| compound | system | functional | remark | structural relaxation energy after a defect of charge +2 captures an electron [eV] | PL band maximum ħω_max for radiative capture of a CBM electron in charge state +2 [eV] |
|---|---|---|---|---|---|
| zincblende GaN | Ga-on-N antisite defect (GaN) | r2SCAN with HSE06 band edges | further charges may be stable | 0.49 | 1.11 |